Compound, Space group, Theory, Polycrystalline shear wave velocity [km s⁻¹], Θ_D (elastic) [K], lab value
hafnium(IV) sulfide (HfS2), No. 205, PBE+D3(BJ), 2.474, 303.4, -
hafnium(III) nitride (HfN), No. 186, DFT-LDA, 1.827, 255.7, "HfN (NaCl type, Fm-3m): Debye temperature = 291 K (298 K, diffraction, X-ray Debye-Waller factors)"